DFT results

At the r2SCAN's bands fitted to HSE06's (without spin-orbit coupling) level, KBaBiUO7 (space group Imma) (temperature: 900, bands: hse06, carriers: electrons, doping: 19) shows a HSE06 bandgap used in the calculation of 2.67 eV.
At the r2SCAN's bands fitted to HSE06's (without spin-orbit coupling) level, Zn4GeO6 (space group I-42d, No. 122) (temperature: 300, bands: hse06, carriers: electrons, doping: 19) shows a HSE06 bandgap used in the calculation of 3.29 eV.
At the r2SCAN's bands fitted to HSE06's (without spin-orbit coupling) level, wurtzite beryllium telluride (space group P63mc, No. 186) (temperature: 300, bands: hse06, carriers: holes, doping: 19) shows a HSE06 bandgap used in the calculation of 2.92 eV.
At the r2SCAN's bands fitted to HSE06's (without spin-orbit coupling) level, ruthenium tetraphosphide (RuP4) (space group P41212, No. 92) (temperature: 600, bands: hse06, carriers: holes, doping: 19) shows a HSE06 bandgap used in the calculation of 1.52 eV.
According to r2SCAN's bands fitted to HSE06's (without spin-orbit coupling), Sr2HgSn (space group Fm-3m) (temperature: 600, bands: hse06, carriers: holes, doping: 19) has a HSE06 bandgap used in the calculation of 0.48 eV.
According to r2SCAN's bands fitted to HSE06's (without spin-orbit coupling), NiCo3Ac3BaC8 (space group P41, No. 76) (temperature: 600, bands: hse06, carriers: electrons, doping: 19) has a HSE06 bandgap used in the calculation of 0.73 eV.